compound & symmetry & case & functional & remark & result \\
\hline
monoclinic MgSn$_{2}$ intermetallic & C2/c, #15 & fixed MgIn$_{2}$ cell & DFT-PBEsol & - & nearest-neighbor distance averaged over all atoms 3.123 Å; average nearest-neighbor distance at the 10-coordinate Sn site 3.164 Å \\
Hf2S & P63/mmc & +2.4% biaxial strain in the (10-10) plane, other dimensions held & DFT (r2SCAN) & - & nearest-neighbor distance averaged over all atoms 2.667 Å; shortest Hf–neighbor distance in the first coordination shell 2.667 Å; longest center-to-vertex distance in the Hf coordination polyhedron 2.682 Å \\
rhombohedral Hg$_{2}$Zn$_{3}$STe$_{4}$ & R3m, #160 & fixed Cd$_{2}$Zn$_{3}$STe$_{4}$ cell & DFT (r2SCAN) & - & nearest-neighbor distance averaged over all atoms 2.598 Å; average nearest-neighbor distance at the 4-coordinate Hg site 2.786 Å \\
hexagonal YTi$_{2}$Al$_{6}$ intermetallic & P6/mmm, #191 & fixed YSc$_{2}$Al$_{6}$ cell & DFT (r2SCAN) & - & nearest-neighbor distance averaged over all atoms 2.693 Å; average nearest-neighbor distance at the 14-coordinate Ti site 3.094 Å \\
monoclinic SnSeTe & C2/m, #12 & fixed PtSeTe cell & DFT-PBEsol & - & nearest-neighbor distance averaged over all atoms 2.726 Å; average nearest-neighbor distance at the 6-coordinate Sn site 2.766 Å \\
orthorhombic NbAuLi intermetallic & Cmme, #67 & fixed NbAuAg cell & DFT (r2SCAN) & - & nearest-neighbor distance averaged over all atoms 2.725 Å; average nearest-neighbor distance at the 12-coordinate Li site 2.979 Å \\
NbAgCo3Ni & R3m & +1.5% biaxial strain in the (0001) plane, other dimensions held & DFT (r2SCAN) & - & nearest-neighbor distance averaged over all atoms 2.514 Å; shortest Ni–neighbor distance in the first coordination shell 2.419 Å; longest center-to-vertex distance in the Ni coordination polyhedron 2.436 Å \\
Ga3BP3Sb & Amm2 & on the lattice of Al3BP3Sb & DFT (r2SCAN) & - & nearest-neighbor distance averaged over all atoms 2.219 Å; average nearest-neighbor distance at the 4-coordinate Ga site 2.413 Å \\
hexagonal SrMgAl$_{4}$ intermetallic & P6/mmm, #191 & +2% [11$\bar{2}$0] uniaxial strain, lateral dimensions fixed & DFT (r2SCAN) & - & nearest-neighbor distance averaged over all atoms 2.867 Å; shortest Sr–neighbor distance in the first coordination shell 3.465 Å; longest center-to-vertex distance in the Sr coordination polyhedron 3.656 Å \\
monoclinic MoTiSiGe$_{3}$ & C2, #5 & -2.25% (010) biaxial strain, out-of-plane dimension fixed & DFT (r2SCAN) & - & nearest-neighbor distance averaged over all atoms 2.505 Å; shortest Si–neighbor distance in the first coordination shell 2.476 Å; longest center-to-vertex distance in the Si coordination polyhedron 3.296 Å \\
Mg2GeZnO4 & Pmm2 & on the lattice of Mg2SnZnO4 & rVV10 & - & nearest-neighbor distance averaged over all atoms 2.073 Å; average nearest-neighbor distance at the 4-coordinate Ge site 2.189 Å \\
tetragonal barium strontium ruthenium oxide (Ba$_{2}$SrRuO$_{6}$) & I4/m, #87 & -1.5% (001) biaxial strain, out-of-plane dimension fixed & DFT (r2SCAN) & not the ground state & nearest-neighbor distance averaged over all atoms 2.118 Å; shortest Ru–neighbor distance in the first coordination shell 1.891 Å; longest center-to-vertex distance in the Ru coordination polyhedron 1.949 Å \\
orthorhombic K$_{2}$AuBr$_{2}$Cl$_{2}$ & Cmmm, #65 & -1.5% (001) biaxial strain, out-of-plane dimension fixed & DFT (r2SCAN) & - & nearest-neighbor distance averaged over all atoms 2.693 Å; shortest K–neighbor distance in the first coordination shell 3.207 Å; longest center-to-vertex distance in the K coordination polyhedron 3.378 Å \\
monoclinic Bi$_{3}$AsS$_{3}$Te$_{3}$ & Pm, #6 & fixed Bi$_{3}$SbS$_{3}$Te$_{3}$ cell & r2SCAN+D3(BJ) & - & nearest-neighbor distance averaged over all atoms 2.829 Å; average nearest-neighbor distance at the 6-coordinate As site 2.801 Å \\
TiNbC2 & R3m & on the lattice of TiCrC2 & DFT (r2SCAN) & - & nearest-neighbor distance averaged over all atoms 2.062 Å; average nearest-neighbor distance at the 6-coordinate Nb site 2.137 Å \\
monoclinic Ga$_{6}$AsP$_{2}$Sb$_{3}$ & C2/m, #12 & fixed In$_{6}$AsP$_{2}$Sb$_{3}$ cell & DFT (r2SCAN) & - & nearest-neighbor distance averaged over all atoms 2.654 Å; average nearest-neighbor distance at the 6-coordinate Ga site 2.923 Å \\
TiRhAg2Al8 & P422 & on the lattice of TiRhCu2Al8 & DFT (r2SCAN) & - & nearest-neighbor distance averaged over all atoms 2.527 Å; average nearest-neighbor distance at the 10-coordinate Ag site 2.627 Å \\
RuAsP & Pmn21 & +3% biaxial strain in the (001) plane, other dimensions held & DFT (r2SCAN) & - & nearest-neighbor distance averaged over all atoms 2.387 Å; shortest Ru–neighbor distance in the first coordination shell 2.369 Å; longest center-to-vertex distance in the Ru coordination polyhedron 2.559 Å \\
monoclinic GaSb$_{3}$Se$_{3}$Te$_{3}$ & Pm, #6 & fixed InSb$_{3}$Se$_{3}$Te$_{3}$ cell & r2SCAN+rVV10 & - & nearest-neighbor distance averaged over all atoms 2.674 Å; average nearest-neighbor distance at the 6-coordinate Ga site 3.024 Å \\
tetragonal magnesium boron nitride (Mg$_{3}$BN$_{3}$) & P4/mmm, #123 & +1.2% [110]/[001] shear strain & DFT (r2SCAN) & - & nearest-neighbor distance averaged over all atoms 1.749 Å; shortest N–neighbor distance in the first coordination shell 1.340 Å; longest center-to-vertex distance in the N coordination polyhedron 2.176 Å \\
Hf2Ge & I4/mcm & +1% uniaxial strain along [110], other dimensions held & DFT (r2SCAN) & - & nearest-neighbor distance averaged over all atoms 2.771 Å; shortest Hf–neighbor distance in the first coordination shell 2.830 Å; longest center-to-vertex distance in the Hf coordination polyhedron 3.571 Å \\
trigonal MgZn$_{7}$S$_{7}$Se & P3m1, #156 & fixed CdZn$_{7}$S$_{7}$Se cell & DFT (r2SCAN) & - & nearest-neighbor distance averaged over all atoms 2.363 Å; average nearest-neighbor distance at the 4-coordinate Mg site 2.478 Å \\
trigonal zirconium vanadium nitride (ZrV$_{5}$N$_{6}$) & P$\bar{3}$m1, #164 & fixed ZrTi$_{5}$N$_{6}$ cell & DFT (r2SCAN) & - & nearest-neighbor distance averaged over all atoms 2.128 Å; average nearest-neighbor distance at the 6-coordinate V site 2.123 Å \\
tetragonal aluminum selenide (Al$_{2}$Se$_{5}$) & I4/m, #87 & +2% [100] uniaxial strain, lateral dimensions fixed & DFT (r2SCAN) & - & nearest-neighbor distance averaged over all atoms 2.453 Å; shortest Se–neighbor distance in the first coordination shell 2.416 Å; longest center-to-vertex distance in the Se coordination polyhedron 2.691 Å \\